Crystal & Space group & experiment & Theory & Formation energy per atom [eV per atom] \\
\hline
intermetallic Ti$_5$Ga$_4$ & P6$_3$/mcm, no. 193 & - & r2SCAN & -0.50 \\
Be$_4$P$_6$S$_{18}$ & C2/m, no. 12 & - & r2SCAN+rVV10 & -0.50 \\
Na$_3$La$_2$CeTe$_6$ (sodium lanthanum cerium telluride) & C2/m, no. 12 & - & r2SCAN+rVV10 & -1.62 \\
Pd2TiSi & Cmcm & - & r2SCAN & -0.70 \\
B2O3 & P212121 & B2O3 (phase not stated): formation enthalpy = -305.4 kcal/mol, or -2.649 eV/atom (298 K) & r2SCAN & -2.48 \\
intermetallic Sr$_5$Pb$_3$ & I4/mcm, no. 140 & - & r2SCAN & -0.71 \\
intermetallic Sc$_2$AuAl & P4/mmm, no. 123 & - & r2SCAN & -0.65 \\
GdInF$_6$ (gadolinium indium fluoride) & Fm$\bar{3}$m, no. 225 & - & r2SCAN & -3.54 \\
SrNiPdGa2 & I-4m2 & - & r2SCAN & -0.54 \\
Ni3Pa2O8 & C2/m & - & r2SCAN+U & -2.57 \\
Zr5TiZn6 & Cmmm & - & r2SCAN & -0.30 \\
Sr$_2$NiZn$_3$Ge$_4$ (strontium nickel zinc germanide) & P$\bar{4}$m2, no. 115 & - & r2SCAN & -0.40 \\
intermetallic Sc$_3$Ru & Pnma, no. 62 & - & r2SCAN & -0.37 \\
Ni6RhZn & P4/mmm & - & r2SCAN & -0.06 \\
NaCO2Br & C2/m & - & r2SCAN & -1.51 \\
Y$_2$Pt$_3$ZnSi$_4$ (yttrium platinum zinc silicide) & P$\bar{4}$m2, no. 115 & - & r2SCAN & -1.04 \\
NaInSn$_2$F$_8$ (sodium indium tin fluoride) & P2/m, no. 10 & - & r2SCAN+rVV10 & -2.62 \\
Eu$_2$Ni$_2$Br (europium nickel bromide) & P$\bar{6}$m2, no. 187 & - & r2SCAN & -0.83 \\
YSc$_2$Si$_4$ (yttrium scandium silicide) & Immm, no. 71 & - & r2SCAN & -0.77 \\
intermetallic Ti$_5$Ru$_6$Sn & Immm, no. 71 & - & r2SCAN & -0.77 \\
BiY$_6$Sb$_3$As$_2$ & C2/m, no. 12 & - & r2SCAN+rVV10 & -1.47 \\
DyCuIn & P-62m & - & r2SCAN & -0.51 \\
RbAg$_2$NbBr$_8$ (rubidium silver niobium bromide) & P$\bar{1}$, no. 2 & - & r2SCAN+rVV10 & -0.93 \\
Cs2YScSe4 & P-3m1 & - & r2SCAN+rVV10 & -1.95 \\